First-principles data

CaAg2SnS4 in I-42m, (001) surface by r2SCAN+rVV10 -> ionization energy 5.94 eV
K2HfF6 (potassium hexafluorohafnate) in Fm-3m by r2SCAN -> calculated band gap 8.07 eV
Ca4PI5 in C2/m by r2SCAN -> shear modulus 14 GPa, Young's modulus 33 GPa
Zn3O(SO4)2 (zinc oxysulfate) in P21/m by r2SCAN -> net magnetic moment 0.00 μB/atom
NiIrSi in F-43m by r2SCAN -> volume 13.4 Å³/atom
CaSnSe2 in R-3m by r2SCAN+rVV10 -> bulk modulus 54 GPa
Ag2ZrTeO6 in R-3 by AFQMC on cohesion (against r2SCAN) -> correction by AFQMC to the cohesive energy 0.03 eV per atom
YPd2B in P6222 by r2SCAN -> net magnetic moment 0.00 μB/atom
CaRh6Ge3Sb in P-6m2 by r2SCAN -> density 9.32 g/cm³, energy above competing phases 22 meV/atom, cohesive energy 5.09 eV/atom, states at Fermi level 0.32 per eV per atom
SrTe2 in I4/mcm by r2SCAN -> formation energy -1.34 eV/atom
DyMn6GaGe5 in P-6m2 by r2SCAN -> formation energy -0.30 eV/atom
ordered ScSe0.25S0.75 in Cmmm by r2SCAN -> volume 18.4 Å³/atom
CdSbAs(001) surface in C2 by r2SCAN+rVV10 -> surface energy 0.53 J/m2
orthorhombic MgSiN2 in Pna21, carriers: electrons by HSE06 with spin-orbit coupling where it matters, over all directions -> mean electron effective mass 0.37 m_e
HfMnAl in Cmcm by r2SCAN -> largest atomic moment 3.21 μB, magnetisation 0.00 T, size of the spin polarisation at Fermi level 0.00 %, lead of parallel spins over the best other order -41 meV per magnetic atom
Zr2VN3 in Immm, j: 0.2, double counting: fixed, bands: pbesol, kelvin: 600 by PBEsol+DMFT at 600 K with J = 0.2 eV and a fixed double counting, paramagnetic -> paramagnet's gap by DMFT 0.0 eV, mass enhancement by DMFT 1.47, electronic heat capacity coefficient γ by DMFT, per formula unit 11.8 mJ/(mol K²), paramagnet's largest lasting local moment along one axis by DMFT 0.50 μB, largest instantaneous local moment along one axis by DMFT 1.64 μB
CuBeGaSe3 in Cm by HSE06 -> calculated band gap 1.79 eV
MgHfO3 (magnesium hafnate) in R3c by G0W0 with the Bethe-Salpeter equation (from r2SCAN) -> calculated optical gap by G0W0 and the Bethe-Salpeter equation 7.00 eV, energy of the lowest direct exciton by G0W0 and the Bethe-Salpeter equation 7.02 eV, calculated binding energy of the exciton that the optical gap counts 0.66 eV
InAlO3 in P63/mmc by G0W0@r2SCAN, before the exciton -> calculated band gap by G0W0, before the exciton 4.83 eV
TiV5(010) surface in C2/m by PBEsol -> work function 4.68 eV
Mg2ZnP2 in P3m1 by LAK -> volume 18.5 Å³/atom
BaO3(100) surface in Aea2 by r2SCAN -> surface energy 0.44 J/m2
MnGa2Al6 in P-62m by r2SCAN -> bulk modulus 86 GPa
MgCr2S4 in Fd-3m, (311) surface by r2SCAN+rVV10 (remark: may be polar) -> surface energy 1.12 J/m2
FeN (iron mononitride) in F-43m by r2SCAN -> net magnetic moment 0.00 μB/atom
KCl5 in P-1 by rev-vdW-DF2 -> formation energy -0.84 eV/atom
Ta4NiGa in P4/mcc, (101) surface, no spin by r2SCAN -> work function 4.30 eV
α-ZrNI in Pmmn by HSE06 -> calculated band gap 2.19 eV
BiGaO4 in Cmmm by HSE06 -> net magnetic moment 0.00 μB/atom
BaI2·2H2O in C2/c by r2SCAN -> formation energy -1.43 eV/atom; vs expt.: formation enthalpy = -1218 kJ/mol for BaI2(H2O)2 (monoclinic, 298 K)
ordered Mg0.8Zn0.2O in I4/m by G0W0@r2SCAN -> calculated excess of the least direct gap over the band gap by G0W0, before the exciton 0.67 eV
ZrSi2O6 in C2/c by r2SCAN -> volume 12.8 Å³/atom